According to GGA-PBEsol, a neutral Mg-on-S antisite (next to 1 Mg and 3 Zn) in CdMgZn2S4 (space group P3m1) (32-atom cell) has an average outward movement of the atoms coordinating the defect site of -0.220 Å and a max. displacement of host atoms of 0.678 Å.